Simulation summary

[PET-OMat-S (machine-learned potential)] MgVO3 [Cmcm]: GH = 33.18 GPa, aggregate Young's modulus Y (VRH) = 90.30 GPa, VRH Poisson's ratio = 0.361
[BEEF-vdW] ScIn2Se4 [R-3m], sheet, 2 layers: work function φ = 4.43 eV
[LDA] BiPd6Zr [P4/mmm, no. 123]: density of states within about 0.4 eV of the Fermi energy = 0.440 states/eV per atom
[PBEsol] Al3Cu4GaY2 [P-4m2, no. 115], germanium substituting for gallium (GeGa), 1/4 substitution: density of states within about 0.4 eV of the Fermi energy = 0.475 states/eV per atom
[r2SCAN+rVV10] (100) AlInSrTe4 surface [P4/nbm, no. 125], 12.4-Å-thick slab: ionization potential (IP) = 5.77 eV
[r2SCAN] Ca2Cu2Ga, (100) film, approx. thickness 8 Å, Mg instead of the outermost Ca: work function φ = 4.16 eV
[r2SCAN] Co4NiPtAl6 [C2/m]: mass density = 7.477 g/cm^3, avg. NN distance rNN = 2.465 angstrom, a-axis lattice constant = 8.157 angstrom, lattice parameter b = 5.822 angstrom, length of lattice vector c = 6.423 angstrom, lattice angle β of the conventional cell = 108.5 degrees
[r2SCAN] Nb2AlCo5 [C222]: density of states within about 0.4 eV of the Fermi energy = 0.711 states/eV per atom, spin polarisation in the vicinity of the Fermi level = -32.17 %, largest atomic spin magnetic moment = 1.554 Bohr magnetons, NbAl3–NbCo3 mixing energy (I4/mmm endmembers as reference) = -5.991 meV/atom
[HSEsol] (11-20) CaGe2LaNi4 surface [P-6m2, no. 187], 4.1-Å-thick slab: work function φ = 3.53 eV
[PBEsol] NiRh8 [I4/mmm, no. 139]: incompressibility = 287 GPa
[PET-OMat-S (machine-learned potential)] Sc3Zr [C2/m, no. 12], neutral nitrogen interstitial (N_i), 32-atom cell, Sc-rich growth conditions: energy of formation = -3.47 eV
[HSE06] AlGaMgSSe2Te [P1, no. 1]: mass density = 3.941 g/cm^3, avg. NN distance rNN = 2.385 angstrom, a-axis lattice constant = 5.793 angstrom, lattice parameter b = 5.876 angstrom, length of lattice vector c = 6.687 angstrom, average distance from Te to its 3 nearest neighbors = 2.668 angstrom